DFT results

[LDA] HfTi3SiC2 (Cmcm): N(E) within ~0.4 eV of E_F = 0.492 states/eV per atom